ScNi3Ru3P4 (space group Amm2, #38) by DFT (PBEsol) -> E_f -0.80 eV atom⁻¹
LaTi3PbBi3 (space group Fmmm) by r2SCAN meta-GGA -> E_f -0.48 eV atom⁻¹
TaSbAs (space group P4/nmm) by r2SCAN meta-GGA -> E_f -0.14 eV atom⁻¹
Ba11Te9F4 (space group R-3m, #166) by r2SCAN+rVV10 -> E_f -2.59 eV atom⁻¹
VFeSb (space group F-43m, #216) by r2SCAN meta-GGA -> E_f -0.12 eV atom⁻¹
TiNbC2 (space group P4/mmm, #123) by r2SCAN meta-GGA -> E_f -0.84 eV atom⁻¹
AcPt2Sn2 (space group I4/mmm, #139) by r2SCAN meta-GGA -> E_f -0.93 eV atom⁻¹
Cu4I3Cl (space group P-43m, #215) by r2SCAN+rVV10 -> E_f -0.25 eV atom⁻¹
NdCoAl4 (space group Pmma) by r2SCAN meta-GGA -> E_f -0.51 eV atom⁻¹
HfCl2F2 (space group I4/mmm, #139) by r2SCAN+rVV10 -> E_f -3.05 eV atom⁻¹
Rb5Tl2Pb2F11 (space group I4/mmm) by r2SCAN meta-GGA -> E_f -2.54 eV atom⁻¹
KSr2Br5 (space group I4/mcm, #140) by r2SCAN meta-GGA -> E_f -2.30 eV atom⁻¹